Calculated properties

Task: estimate the r²SCAN molecular dynamics result for the recoil ejection of GeCl2 from the surface of bare p(2×2) buckled-dimer (100) surface of germanium modified by adding 12.5 chlorine atoms per square nanometer (GeCl$_{2}$ with 2 Ge-Ge bonds to the surface given 3.313 eV of translational energy straight out along the normal, its Ge starting 1.46 Å under the highest atom, single run in a 1.28 nm² cell at 0 K).
Answer: normal translational energy of GeCl$_{2}$ at t = 24.79 fs 2.71 eV, normal translational energy of GeCl$_{2}$ at t = 56.02 fs 1.66 eV, normal translational energy of GeCl$_{2}$ at t = 96.21 fs 0.80 eV, normal translational energy of GeCl$_{2}$ at t = 149.79 fs 0.49 eV, normal translational energy of GeCl$_{2}$ at t = 216.77 fs 0.35 eV and normal translational energy of GeCl$_{2}$ at t = 297.15 fs 0.25 eV